Ag substituting for Pb in PbCdZn2Se4 in I-4 (1 in 4) was studied in hybrid DFT (HSE06) (remark: doubtful), where its total magnetic moment per cell equals 0.000 Bohr magnetons and its largest local spin magnetic moment μ_spin equals 0.000 Bohr magnetons.
Within PBEsol+D3(BJ), a neutral hydrogen interstitial defect (H_i) in K3 Na1 Sn2 Zn2 in Pm, #6 (cell size N_atoms = 32) (remark: doubtful) is found to have a total magnetic moment per cell of 0.261 Bohr magnetons and a largest local spin magnetic moment μ_spin of 0.010 Bohr magnetons.
Within DFT (r2SCAN), Te substituting for P in a sheet of LiAlP2S6 (1 in 8) is found to have a total magnetic moment per cell of 1 Bohr magnetons and a largest local spin magnetic moment μ_spin of 0.281 Bohr magnetons.
A mercury substitutional on gallium (HgGa) in Ga1 Mg2 N4 Sb1 in Pmn2_1, #31 (on 1 of 4 sublattice sites) was studied in DFT (PBEsol), where its total magnetic moment per cell equals 0.999 Bohr magnetons and its largest local spin magnetic moment μ_spin equals 0.243 Bohr magnetons.
A neutral potassium vacancy (VK) in Cl3 K1 Mn1 in P2_1/m, #11 (cell size N_atoms = 30) was studied in DFT (r2SCAN) (remark: not the ground state), where its total magnetic moment per cell equals 29 Bohr magnetons and its largest local spin magnetic moment μ_spin equals 4.384 Bohr magnetons.
Within DFT (PBEsol), Ti substituting for Ta (site 1 of 2) in Ta2NbVO10 in Amm2 (1 in 4) is found to have a total magnetic moment per cell of 1 Bohr magnetons and a largest local spin magnetic moment μ_spin of 0.090 Bohr magnetons.
Within rVV10, P substituting for Se (site 1 of 2) in Mo2S3Se in R3m (1 in 6) (remark: doubtful: it relaxed to a cell whose proportions differ from the given one's by over 8%) is found to have a total magnetic moment per cell of 0.243 Bohr magnetons and a largest local spin magnetic moment μ_spin of 0.050 Bohr magnetons.
Within DFT (PBEsol), an indium substitutional on titanium (InTi) (site 2 of 2) in Ag1 Cr1 S4 Ti1 in P2, #3 (on 1 of 4 sublattice sites) is found to have a total magnetic moment per cell of 11 Bohr magnetons and a largest local spin magnetic moment μ_spin of 2.542 Bohr magnetons.
A neutral fluorine interstitial defect (F_i) in Cd1 Mg6 O8 Zn1 in C2/m, #12 (cell size N_atoms = 32) was studied in DFT (r2SCAN), where its total magnetic moment per cell equals 1 Bohr magnetons and its largest local spin magnetic moment μ_spin equals 0.519 Bohr magnetons.
Within vdW-DF-cx, an arsenic substitutional on selenium (AsSe) (next to 1 Cu and 1 Nb) in Cu2 K1 Nb1 Se4 in Pm, #6 (on 1 of 16 sublattice sites) is found to have a total magnetic moment per cell of 0.990 Bohr magnetons and a largest local spin magnetic moment μ_spin of 0.510 Bohr magnetons.
Within DFT (PBEsol), a neutral iridium vacancy (VIr) (site 1 of 3) in Fe1 Ir7 in Fm-3m, #225 (cell size N_atoms = 32) (remark: doubtful) is found to have a total magnetic moment per cell of 0.438 Bohr magnetons.
Within DFT (PBEsol), a phosphorus substitutional on oxygen (PO) (3-fold site) in H3 Li1 O2 in C2/m, #12 (on 1 of 16 sublattice sites) is found to have a total magnetic moment per cell of 1 Bohr magnetons and a largest local spin magnetic moment μ_spin of 0.945 Bohr magnetons.
Within hybrid DFT (HSE06), a neutral europium vacancy (VEu) in matlockite-type EuOCl (cell size N_atoms = 24) is found to have a total magnetic moment per cell of 39 Bohr magnetons and a largest local spin magnetic moment μ_spin of 5.957 Bohr magnetons.
Within r2SCAN+rVV10, a tellurium substitutional on iodine (TeI) in Br1 I1 Pb1 in R-3m, #166 (on 1 of 8 sublattice sites) is found to have a total magnetic moment per cell of 1 Bohr magnetons and a largest local spin magnetic moment μ_spin of 0.365 Bohr magnetons.
Within GAM, a neutral bromine vacancy (VBr) in Br3 Cs1 Ni1 in P6_3/mmc, #194 (cell size N_atoms = 30) is found to have a total magnetic moment per cell of 11 Bohr magnetons and a largest local spin magnetic moment μ_spin of 1.326 Bohr magnetons.
Within DFT (r2SCAN), a cobalt substitutional on copper (CoCu) in Be1 Cu2 S4 Si1 in I-42m, #121 (on 1 of 10 sublattice sites) is found to have a total magnetic moment per cell of 2 Bohr magnetons and a largest local spin magnetic moment μ_spin of 1.741 Bohr magnetons.
A silicon substitutional on phosphorus (SiP) in lacroixite (NaAlPO4F) (on 1 of 4 sublattice sites) was studied in DFT (LDA), where its total magnetic moment per cell equals 1 Bohr magnetons and its largest local spin magnetic moment μ_spin equals 0.330 Bohr magnetons.
Within DFT (PBEsol), Sn substituting for Nb (site 1 of 2) in Ta3Nb2V2N7 in P3m1 (12.5% Sn) (remark: doubtful) is found to have a total magnetic moment per cell of 0.219 Bohr magnetons and a largest local spin magnetic moment μ_spin of 0.018 Bohr magnetons.
A neutral sulfur self-interstitial (S_i) in Co1 F2 O6 S2 in P-3, #147 (cell size N_atoms = 33) was studied in DFT (r2SCAN), where its total magnetic moment per cell equals 9 Bohr magnetons and its largest local spin magnetic moment μ_spin equals 2.667 Bohr magnetons.
Within AM05, a germanium substitutional on phosphorus (GeP) in Cs1 H1 Na1 P1 in P3m1, #156 (doped with 25% germanium) is found to have a total magnetic moment per cell of 1 Bohr magnetons and a largest local spin magnetic moment μ_spin of 0.573 Bohr magnetons.
An iodine substitutional on selenium (ISe) (site 4 of 4) in Hf1 S2 Se2 Zr1 in P3m1, #156 (on 1 of 16 sublattice sites) was studied in v2-sregTM (remark: doubtful: the moment doesn't fit the electron count, so bands are partly filled on this k-mesh), where its total magnetic moment per cell equals 0.699 Bohr magnetons and its largest local spin magnetic moment μ_spin equals 0.052 Bohr magnetons.
Within r2SCAN+D3(BJ), a neutral nitrogen vacancy (VN) (site 1 of 5) in Ga1 In4 N5 in R3m, #160 (cell size N_atoms = 30) (remark: doubtful) is found to have a total magnetic moment per cell of 0.294 Bohr magnetons and a largest local spin magnetic moment μ_spin of 0.021 Bohr magnetons.
Within DFT (PBEsol), a scandium substitutional on strontium (ScSr) in Mg1 Si1 Sr1 in Pnma, #62 (on 1 of 16 sublattice sites) (remark: doubtful) is found to have a total magnetic moment per cell of 0.195 Bohr magnetons and a largest local spin magnetic moment μ_spin of 0.033 Bohr magnetons.
Within PBEsol+SOC, a carbon substitutional on oxygen (CO) (site 3 of 4) in Al2 Ca1 O4 in P2_1/m, #11 (doped with 12.5% carbon) is found to have a total magnetic moment per cell of 2 Bohr magnetons, a largest local spin magnetic moment μ_spin of 0.740 Bohr magnetons and a largest single-atom μ_orb (magnitude) of 0.000 Bohr magnetons.